First-principles data

Compound	Space group	System	expt.	Functional	Result
orthorhombic Sc2S3	Fddd	-	band gap = 2.8 eV	r2SCAN+rVV10	theoretical band gap 1.3 eV
monoclinic SrGa4O7	C2/c	-	-	HSE06 hybrid DFT	formation energy -2.2 eV per atom
chalcopyrite LiInTe2	I-42d	carriers: holes, per-atom: 0.05	-	r2SCAN meta-GGA	superconducting temperature with 0.05 holes per atom in r2SCAN 0.0 K; superconducting temperature by anisotropic theory with 0.05 holes per atom in r2SCAN 0.0 K; electron-phonon coupling λ with 0.05 holes per atom in r2SCAN 0.34; logarithmic mean energy of the phonons that couple with 0.05 holes per atom in r2SCAN 6.2 meV
orthorhombic Ag2AsSe3(0 1 0) slab	Imm2	-	-	r2SCAN meta-GGA	surface energy 0.2 J/m²
SrSn3Te4	R-3m	temperature: 600, bands: hse06, carriers: holes, doping: 19	-	AMSET without the carriers' screening of phonons (r2SCAN's bands fitted to HSE06's, with spin-orbit coupling)	Seebeck coefficient with 10¹⁹ holes per cm³ at 600 K by AMSET 164 μV/K; peak power factor with holes at 600 K by AMSET 3.5 μW/(cm K²); peak power factor with holes at 600 K by AMSET along the best axis 10.7 μW/(cm K²); ratio of the best axis's peak power factor with holes at 600 K by AMSET to the worst axis's at that doping 4.2; peak figure of merit with holes at 600 K for an assumed lattice 0.19
SrAg2Ga	Pnma	-	-	r2SCAN meta-GGA	magnetic moment 0.0 μB per atom
MgV3O7	Pnma	-	-	r2SCAN+U	density 3.65 g/cm³; energy above competing phases 30 meV/atom
Ag2BeSiTe4	I-4	(121) surface	-	r2SCAN meta-GGA	surface energy 0.4 J/m²
rhombohedral Sc2Co3Al	R-3m	-	-	r2SCAN meta-GGA	formation energy -0.4 eV per atom
CaCu5-type LaNi5(10-10) slab	-	-	-	r2SCAN meta-GGA	surface energy 1.8 J/m²
tetragonal Ca2PF	I4_1/amd	-	-	HSE06 hybrid DFT	theoretical least direct gap 1.91 eV
orthorhombic Ca2LaSi4(0 0 1) slab	Immm	-	-	r2SCAN meta-GGA	surface energy 0.6 J/m²
monoclinic CuRuO4	P2/c	-	-	r2SCAN meta-GGA	shear modulus 74 GPa; Young's modulus 196 GPa
monoclinic ordered Sc0.25Ga0.75N	Cm	-	-	G₀W₀@r2SCAN (with r2SCAN's spin-orbit coupling added)	theoretical least direct gap by G0W0 with spin-orbit coupling 3.61 eV; theoretical excess of the least direct gap over the band gap by G0W0 with spin-orbit coupling 0.10 eV
tetragonal Y4Si3Se	I4/mmm	start: r²SCAN	-	G₀W₀@r2SCAN	lifetime of electrons at 2 eV by G0W0 7.9 fs; inelastic mean free path of electrons at 2 eV by G0W0 5.9 nm; lifetime of holes at 2 eV by G0W0 1.4 fs; inelastic mean free path of holes at 2 eV by G0W0 0.4 nm; inelastic mean free path of electrons at 5 eV by G0W0 0.9 nm
orthorhombic BaIn2Sb4	Pnma	-	-	r2SCAN meta-GGA	lattice thermal conductivity in its best direction at 300 K by the Boltzmann equation in r2SCAN 1.32 W/(m K)
MgCu2-type ScNi2	-	-	-	linear response in r2SCAN	electron-phonon coupling λ 0.26
trigonal ordered Mg0.125Cd0.875O	P3m1	-	-	r2SCAN meta-GGA	lattice thermal conductivity along a at 300 K by the Boltzmann equation in r2SCAN 5.51 W/(m K); lattice thermal conductivity along b at 300 K by the Boltzmann equation in r2SCAN 5.51 W/(m K); lattice thermal conductivity along c at 300 K by the Boltzmann equation in r2SCAN 7.66 W/(m K); free path beyond which half of the heat is carried at 300 K by the Boltzmann equation in r2SCAN 25.4 nm; mean lattice thermal conductivity with one isotope of each element at 300 K by the Boltzmann equation in r2SCAN 6.39 W/(m K); share of the heat-carrying phonons' scattering that is by four-phonon collisions at 300 K by the Boltzmann equation in r2SCAN 18.7 %
hexagonal SrPd5(21-30) slab	P6/mmm	-	-	r2SCAN+rVV10	work function 3.9 eV
hexagonal Hf2Ge	P6_3/mmc	-	-	r2SCAN+rVV10	magnetic moment 0.0 μB per atom
CdBe2Se3	Cmc21	temperature: 600, bands: hse06, carriers: holes, doping: 19	-	AMSET without the carriers' screening of phonons (r2SCAN's bands fitted to HSE06's, with spin-orbit coupling)	mobility of holes at 600 K by AMSET 14 cm²/(V s); mobility of holes at 600 K by AMSET along the second-best axis 15 cm²/(V s); share of polar phonons in the pure crystal's scattering of holes at 600 K 97 %; rate at which polar phonons scatter holes in the pure crystal at 600 K 158.6 per ps; mobility with 10¹⁹ holes per cm³ at 600 K by AMSET 12 cm²/(V s); conductivity with 10¹⁹ holes per cm³ at 600 K by AMSET 18 S/cm
D022 NbAl3	-	-	-	r2SCAN, quasi-harmonic to first order	mean linear thermal expansion at 300 K by r2SCAN 8.5 10⁻⁶/K; mean linear thermal expansion from 300 to 1000 K by r2SCAN 9.4 10⁻⁶/K; mean Grüneisen parameter at 300 K by r2SCAN 1.49; thermal pressure coefficient at 300 K by r2SCAN 3.41 MPa/K
tetragonal SrTiN2	P4/nmm	-	-	r2SCAN+rVV10	formation energy -1.7 eV per atom
cubic BiRhTe	P2_13	-	-	r2SCAN+rVV10	lattice thermal conductivity along a at 300 K by the Boltzmann equation in r2SCAN 10.92 W/(m K); lattice thermal conductivity along b at 300 K by the Boltzmann equation in r2SCAN 10.92 W/(m K); lattice thermal conductivity along c at 300 K by the Boltzmann equation in r2SCAN 10.92 W/(m K); free path beyond which half of the heat is carried at 300 K by the Boltzmann equation in r2SCAN 133.3 nm; mean lattice thermal conductivity with one isotope of each element at 300 K by the Boltzmann equation in r2SCAN 11.07 W/(m K); share of the heat-carrying phonons' scattering that is by four-phonon collisions at 300 K by the Boltzmann equation in r2SCAN 3.4 %